DFT results

## tetragonal TaFePt2 (P4/mmm, tetragonal), neutral Pt(Fe), 32-atom supercell, referenced to the pure elements
r2SCAN results
remark: doubtful
defect formation energy: -0.50 eV

## orthorhombic SrY2Te4(110) surface (Cmcm, orthorhombic), slab thickness = 8.3 Å
r2SCAN results
E_vac − E_VBM: 5.52 eV